We ran HSE12s on the TaCs₃O₄(100) surface (I4̄2m) (15.3 Å thick) and found that its theoretical smallest direct gap is 4.062 eV.
We ran DFT-HSE06 on Ru₂MoSi (P4/mmm) (remark: doubtful: it includes the strain energy of another functional's geometry) and found that its formation energy is -0.47 eV/atom.
When the double perovskite PtCoLa₂O₆(010) surface (8.7 Å thick) is calculated with DFT-PBEsol, the magnetic moment is 0.37 μB/atom.
We ran HISS on a germanium-for-phosphorus substitution in CuAgPS₄ (I4̄) (1-in-5 replacement) and found that its density of states within about 0.4 eV of the Fermi level is 0.487 states/eV per atom.
When an arsenic-for-antimony substitution in Au₃Sb₂ (Ibam) (1-in-12 replacement) is calculated with PET-MAD-S 1.6 (machine-learned potential), the substitution energy is 0.37 eV.
We ran DFT-PBEsol on Al substituting for Co in WCo (P63/mmc) (1 in 18) and found that its substitution energy is -0.08 eV.
We ran r2SCAN+SOC on the (11-20) surface of SrMgSe2 (R-3m) (10.3 Å film) and found that its surface energy is 0.71 J/m2.
We ran DFT-HSE06 on a neutral Pt vacancy in Ca2Pt2Ge (Fdd2) (30-atom cell) and found that its density of states within about 0.4 eV of the Fermi level is 0.303 states/eV per atom.
When the Ga₃Co₄Mg(112̄0) surface (R3̄m) (6.1 Å thick) is calculated with DFT-PBEsol, the magnetic moment is 0.22 μB/atom.
We ran HSEsol on the Sn₂Ni₄Ca(101) surface (I4/mcm) (8.1 Å thick) (remark: doubtful: it includes the strain energy of another functional's geometry) and found that its surface energy is 1.51 J/m2.
We ran r2SCAN+rVV10 on a neutral W vacancy (next to 4 S and 2 Se) in WSSe (Pmma) (24-atom cell, from the pure elements) (remark: doubtful: it includes the strain energy of another functional's geometry) and found that its formation energy is 5.84 eV.
We ran DFT-PBEsol on the (101) surface of Zr4NbGa3 (I4/mcm) (9.4 Å film) and found that its work function is 3.78 eV.
We ran r2SCAN+D3(BJ) on a titanium-for-zirconium substitution in VZr₂Hf₂S₁₀ (C2/m) (1-in-4 replacement) and found that its net spin moment of the cell is 2 μB and its largest spin moment on one atom is 1.092 μB.
We ran HSE12 on a lithium-for-copper substitution (site 3 of 3) in AlCu₄Sr₂Ge₃ (C222) (1-in-12 replacement) and found that its density of states within about 0.4 eV of the Fermi level is 0.339 states/eV per atom.
When Ag2Ga3Sn3 (C222) is calculated with AM05, the density of states within about 0.4 eV of the Fermi level is 0.390 states/eV per atom.
We ran rSCAN on Al₃CoRu₂ (P4/mmm) and found that its density of states within about 0.4 eV of the Fermi level is 0.631 states/eV per atom.
When neutral antisite boron on the nitrogen sublattice (site 1 of 3) in B₅N₃PAs (Imm2) (periodic cell with 50 atoms) is calculated with DFT-r2SCAN, the mean outward shift of the defect site's first shell of neighbours is 0.037 Å and the largest shift of a host atom is 0.112 Å.
We ran r2SCAN+D3(BJ) on Ga₂TeS (Cm) and found that its theoretical widest gap near the Fermi level is 1.627 eV and its theoretical gap between filled and empty levels is 1.627 eV.
When an antimony-for-titanium substitution (site 1 of 2) in hexagonal TiBaO₃ (1-in-6 replacement) is calculated with DFT-HSE06, the theoretical widest gap near the Fermi level is 2.707 eV, the theoretical gap between filled and empty levels is 0.710 eV, the net spin moment of the cell is 1 μB and the largest spin moment on one atom is 0.721 μB. Experiment gives undoped TiBaO3 (phase not stated) a band gap of 3.41 eV (polycrystal, thermal gap extrapolated to 0 K from high-temperature redox enthalpies, high-temperature equilibrium conductivity).
When Li₂Rb₂STe (P4mm) is calculated with DFT-r2SCAN, the bulk modulus is 23 GPa.
When an aluminum-for-tungsten substitution in 2H-WS₂ (P6₃/mmc) (25% Al substitution) is calculated with r2SCAN+D3(BJ) (remark: doubtful), the theoretical widest gap near the Fermi level is 0.461 eV. When undoped WS2 (2H, P63/mmc) is measured, the band gap is 1.4 eV (bulk, indirect).
When neutral antisite zinc on the nickel sublattice (site 2 of 2) in ZnNi₄O₈ (R3̄m) (periodic cell with 26 atoms) is calculated with DFT-r2SCAN (remark: not the ground state), the density of states within about 0.4 eV of the Fermi level is 0.190 states/eV per atom, the spin polarisation near the Fermi level is 9.47 %, the net spin moment of the cell is 3.57 μB and the largest spin moment on one atom is 1.584 μB.
When a sodium-for-mercury substitution in SnHgCu₂S₂Te₂ (Fmm2) (1-in-4 replacement) is calculated with r2SCAN+SOC, the density of states within about 0.4 eV of the Fermi level is 0.314 states/eV per atom.
When a (10-10) film of ScPd2Sn (about 12 Å thick (on the ordered crystal's own axes), with Pt for the outermost Pd) is calculated with DFT-HSE06, the density of states within about 0.2 eV of the Fermi level is 0.491 states/eV per atom.
We ran AM05 on the (100) surface of Tl2HgGeTe4 (I-42m) (12.5 Å film) (remark: doubtful: it includes the strain energy of another functional's geometry) and found that its surface energy is 0.18 J/m2.
When Ta₂Hf₂S₅Se₃ (P3m1) is calculated with r2SCAN+D3(BJ), the density of states within about 0.4 eV of the Fermi level is 0.332 states/eV per atom.
We ran BEEF-vdW on neutral antisite tin on the silver sublattice (next to 10 Ag and 2 Sn) in SnAg₇ (Fm3̄m) (periodic cell with 32 atoms) and found that its density of states within about 0.4 eV of the Fermi level is 0.294 states/eV per atom.
We ran DFT-r2SCAN on a 2D sheet of SnAt₂ (P6₃mc) (2L) and found that its hole mass (harmonic mean over directions) is 1.044 m_e.
We ran DFT-PBEsol on a neutral selenium vacancy defect (site 2 of 2) in Sr₅SSe₄ (I4/mmm) (periodic cell with 30 atoms) (remark: doubtful) and found that its net spin moment of the cell is 0.256 μB and its largest spin moment on one atom is 0.009 μB.
When the (100) surface of Zr4ZnIn (C2/m) (14.6 Å film) is calculated with DFT-r2SCAN, the surface energy is 2.18 J/m2.
When Ni₈Nb (I4/mmm) is calculated with DFT-PBEsol, the formation energy is -0.15 eV/atom.
When CdAg₂SiSSe₃ (Cm) is calculated with DFT-PBEsol (remark: without LO-TO splitting), the highest zone-center phonon is 462 cm-1.